Calculated properties

compound; method; shortest interfacial contact distance [Å]; interface dipole potential step ΔV [eV]
MoC(10-10)/trigonal La2O3(0001) junction; r2SCAN+rVV10; 1.43; 2.65